DFT results

1. trigonal TiZr<sub>3</sub>As<sub>4</sub> (space group P3m1, #156), neutral titanium vacancy (V<sub>Ti</sub>), 32-atom cell: HSE06 density of states within about 0.4 eV of the Fermi level 0.348 states/eV per atom
2. tetragonal RhRuSrP<sub>2</sub> (space group I-4m2, #119), (100) slab, 7.9 Å film: PBEsol calculated band gap 0.00 eV
3. ZrCuSi2 (space group P4/nmm), neutral Zr vacancy, 32-atom cell: r2SCAN density of states within about 0.4 eV of the Fermi level 0.366 states/eV per atom
4. tetragonal AlGaCu (space group P4/nmm, #129), (100) slab, 22.4 Å film: r2SCAN mean distance to the nearest neighbour 2.474 Å, distance between the film's outermost nuclei 20.41 Å, shortest distance between two atoms 2.466 Å
5. SrAu3 (space group R-3m), (11-20) surface, 4.7 Å film: vdW-DF3-opt1 calculated band gap 0.00 eV
6. monoclinic GaBi<sub>3</sub>O<sub>6</sub> (space group P2<sub>1</sub>/c, #14), nitrogen atom occupying an oxygen lattice site (N<sub>O</sub>) (site 2 of 3), 1 in 24: LDA (remark: doubtful: it includes the strain energy of another functional's geometry) substitution energy 4.25 eV
7. 2H-ZnSe, scandium atom occupying a zinc lattice site (Sc<sub>Zn</sub>), 1 in 24: r2SCAN+D3(BJ) (remark: doubtful: the moment doesn't fit the electron count, so bands are partly filled on this k-mesh) net spin moment of the cell 0.750 μB, largest spin moment on one atom 0.466 μB
8. MnHgSe2 (space group R-3m), (11-20) surface, 8.4 Å film: r2SCAN density of states within about 0.2 eV of the Fermi level 0.248 states/eV per atom, spin polarisation near the Fermi level 68.96 %, largest spin moment on one atom 3.654 μB
9. orthorhombic ZnCd<sub>2</sub>MgTe<sub>4</sub> (space group Pmm2, #25), neutral zinc vacancy (V<sub>Zn</sub>), 32-atom cell, from the pure elements: r2SCAN formation energy 2.97 eV
10. hexagonal Ni<sub>6</sub>MgP<sub>4</sub> (space group P-6m2, #187): PBEsol volume 11.7 Å³/atom
11. V3CrSe8 (space group R-3m): vdW-DF2 density of states within about 0.4 eV of the Fermi level 0.652 states/eV per atom, spin polarisation near the Fermi level -17.29 %, largest spin moment on one atom 2.283 μB
12. monoclinic SnCdCu<sub>2</sub>SSe<sub>3</sub> (space group Cm, #8), tellurium atom occupying a selenium lattice site (Te<sub>Se</sub>) (site 2 of 2), 1 in 12: r2SCAN+SOC (remark: doubtful: it includes the strain energy of another functional's geometry) substitution energy 0.53 eV
13. monoclinic Ti<sub>6</sub>N<sub>5</sub> (space group C2/m, #12), (110) slab, 4.3 Å film: r2SCAN+D3(BJ)-ATM density of states within about 0.2 eV of the Fermi level 0.741 states/eV per atom
14. triclinic SeS<sub>2</sub> (space group P1, #1), iodine atom occupying a sulfur lattice site (I<sub>S</sub>) (site 1 of 4), 6.25% I: TM net spin moment of the cell 1 μB, largest spin moment on one atom 0.350 μB
15. cubic Cu<sub>3</sub>AsS<sub>4</sub> (space group P-43m, #215), ruthenium atom occupying an arsenic lattice site (Ru<sub>As</sub>), 1 in 4: PBEsol density of states within about 0.4 eV of the Fermi level 0.412 states/eV per atom
16. Al<sub>2</sub>S<sub>3</sub>, zinc atom occupying an aluminum lattice site (Zn<sub>Al</sub>) (6-fold site) in a sheet, 1 in 8: r2SCAN (remark: doubtful) ionization energy 6.74 eV
17. triclinic Hf<sub>3</sub>Cu<sub>2</sub>In<sub>2</sub>Se<sub>8</sub> (space group P-1, #2): HSE06 calculated widest gap near the Fermi level 0.928 eV, calculated gap between filled and empty levels 0.928 eV
18. Ti2Pt2In, (100) film, about 7 Å thick (on the ordered crystal's own axes), with Au for the outermost Pt: HSEsol calculated band gap 0.00 eV
19. tetragonal Al<sub>8</sub>Rh (space group I4/mmm, #139), (110) slab, 11.9 Å film: rev-vdW-DF2 work function 4.71 eV
20. orthorhombic SnAg<sub>2</sub>RaS<sub>4</sub> (space group I222, #23), (010) slab, 3.6 Å film: HSE12s ionization energy 6.50 eV
21. orthorhombic Ga<sub>4</sub>Au<sub>3</sub>Ba<sub>2</sub>Ge (space group C222, #21): r2SCAN density of states within about 0.4 eV of the Fermi level 0.466 states/eV per atom
22. Ni<sub>2</sub>Pt<sub>6</sub>Nb, thin (100)-oriented layer, about 11 Å thick (on the ordered crystal's own axes), with Au for the outermost Pt: HSE06 work function 4.85 eV
23. monoclinic HgCd<sub>3</sub>Se<sub>4</sub> (space group Pm, #6), phosphorus atom occupying a selenium lattice site (P<sub>Se</sub>) (site 3 of 4), 12.5% P: HSE06 calculated widest gap near the Fermi level 1.046 eV, calculated gap between filled and empty levels 0.000 eV
24. Y4SiPTe2 (space group P2/m, No. 10), neutral carbon at an interstitial site (C_i), 32-atom cell: PBEsol density of states within about 0.4 eV of the Fermi level 0.300 states/eV per atom